compound, symmetry, system, method, remark, result
3C-silicon carbide, "F-43m, No. 216", "silicon-site antimony (Sb_Si), defects of charge +1 at 1×10²⁰ cm⁻³, 300 K, single-mode relaxation time approximation, no scattering by free electrons or holes", PBEsol (partly with r2SCAN force constants) + T-matrix and Boltzmann transport, "the same calculation in r2SCAN missed its lab check on dopants that give free carriers; the defect's scattering is probably a little low; may not be converged in the phonon mesh; from a small supercell, whose images affect the defect strongly", phonon frequency (below which 50% of the heat is carried) 2.9 THz; phonon mean free path (below which 50% of the heat is carried) 400 nm
amorphous InGaZnO_x (In/Ga/Zn molar ratio 3/1/2), -, "O atom (bonded to 2 In and 1 Ga; 2.75 Å from the defect) at interstitial H (charge +1; as a hydroxyl; nearest metals Zn at 2.4 Å, In at 2.5 Å, Ga at 2.6 Å, Ga at 2.9 Å and In at 2.9 Å)", LAK on r2SCAN geometries, such values missed their lab check; a learned potential made the glass; includes a lasting rearrangement of the glass, quadrupole coupling C_Q of ¹⁷O 4.90 MHz
Hf in place of one Cu atom 2.1 Å below the Cu(111) surface, -, -, RPBE on rescaled rev-vdW-DF2 geometries, the same calculation in rev-vdW-DF2 missed its lab check on pure metals, "substitution energy (Hf taken from solid Hf, Cu returned to solid Cu) 0.19 eV; segregation energy (from the like site 4.1 Å deep, negative if this site is favored) -0.08 eV"
4-cation-layer rutile (P42/mnm) SnO2(100) slab in vacuum, -, clean surface, r2SCAN+rVV10, the same calculation in HSE06 missed its lab check; the k-mesh can miss a band edge, "ionisation energy (from the bulk band edge, mean of both faces) 8.32 eV"
bare W(110), -, "reaction Hf(NMe2)4 → C8H23HfN4* + H* (by C-H scission; Hf(NMe2)4 = tetrakis(dimethylamido)hafnium) at a full inhibitor layer of hexamethyldisilazane (bound by SiMe3(NHSiMe3) → Si2C6H18N* + ½ H2; 2.0 per nm²), less one molecule per cell,, 1.48 nm² cell", rev-vdW-DF2//r2SCAN+rVV10, not checked against measurements; other bonds change too, "transition-state energy (relative to the separated reactants) -0.78 eV; shift of the transition-state energy by the inhibitor (inhibited less uninhibited surface, each at its best site) 2.25 eV; reaction energy (from the separated reactants to the adsorbed products) -1.93 eV"
CH2CHCHCH2* + O* → CH2CHCCH2* + OH* on Ir(211), -, -, harmonic transition-state theory on RPBE//rev-vdW-DF2, -, "log10 of the forward rate constant in s⁻¹ (200 °C, per site at unit coverages) -9.7; log10 of the forward rate constant in s⁻¹ (300 °C, per site at unit coverages) -5.8; log10 of the forward rate constant in s⁻¹ (400 °C, per site at unit coverages) -3.0; log10 of the backward rate constant in s⁻¹ (300 °C, per site at unit coverages) 0.1"
F on O's site in amorphous In-Ga-Zn oxide (In:Ga:Zn = 1:3:2), -, mean over sites, HSE, "a learned potential made the glass; not checked against measurements; some of its traps are shallow in r2SCAN, and may ionise in a larger cell", transition level below conduction band (+1/-1) -0.32 eV
NbRh, "P4/mmm, No. 123", relaxed using the r2SCAN functional, r2SCAN with spin–orbit coupling, the lattice has imaginary phonons at 295 K in one or more functionals, ballistic conductance per area (across the (001) plane) 1.16 ×10¹⁵ S/m²; ballistic conductance per area (across the (100) plane) 1.18 ×10¹⁵ S/m²; ballistic conductance per area (across the (110) plane) 1.27 ×10¹⁵ S/m²; ballistic conductance per area (across the (101) plane) 1.30 ×10¹⁵ S/m²; ballistic conductance per area (across the (111) plane) 1.33 ×10¹⁵ S/m²
amorphous InGaZnO_x (In/Ga/Zn molar ratio 5/1/6), -, "In atom (bonded to 5 O; 3.91 Å from the defect) at an O vacancy holding one H (charge +1; as H on metal; the missing O was bonded to 2 In and 2 Zn; nearest metals Zn at 2.2 Å, In at 2.2 Å, Zn at 2.6 Å, Zn at 2.6 Å and In at 2.7 Å)", r²SCAN, "such values missed their lab check, which had only other elements; a learned potential made the glass", quadrupole coupling C_Q of ¹¹⁵In 196 MHz; field-gradient asymmetry η 0.84
clean MgO(100) surface with an adsorbed Ta_6 cluster, -, without surface reaction, HSE06+D3(BJ)//r2SCAN+rVV10, the same calculation in r2SCAN+rVV10 missed its lab check; the flat form isn't level, energy of the heaped or upright form less the flat-lying form -1.63 eV
H-terminated Si0.5Ge0.5(100)-(2×1) (one H per dimer atom), -, "surface Si atom (bonded to Si and 2 Ge, and to Hf of the adsorbate; 0.1 Å above the adsorbate-free surface's top heavy atom) beside the adsorbed product of the step Si-H* + Hf(NMe2)4 → Si-Hf(NMe2)3* + HNMe2, surface concentration Γ = 0.82 nm⁻²", PBEsol ΔSCF on r2SCAN+rVV10 geometries, "its lab check passed, but had no case like this; one random arrangement of the alloy; the product may have lower forms", "core-level Si 2p3/2 binding energy (from the vacuum level of the adsorbate-free surface, calibrated to one measured line) 103.71 eV; core-level Si 2p3/2 binding-energy shift (relative to the substrate's own line) -0.38 eV"
t-Hf0.5Zr0.5O2:Be (P42/nmc) with 3.12% Be on the cation sublattice and 1.56% charge-compensating V_O on the O sublattice, -, "in-plane cell vectors of the polar phase's (001) plane scaled by +2% biaxial strain, own orientation of lowest energy, one special quasi-random Zr16Hf15BeO63 cell", r2SCAN+rVV10, "this method missed its lab check; the tetragonal cell is distorted, and is tetragonal only on average; functionals disagree widely", "mean static permittivity (at fixed strain) 34.3; static permittivity normal to the film (at fixed strain, with its fourfold axis in the film's plane) 38.4; lowest principal static permittivity (at fixed strain) 19.4; middle principal static permittivity (at fixed strain) 34.5; highest principal static permittivity (at fixed strain) 49.0"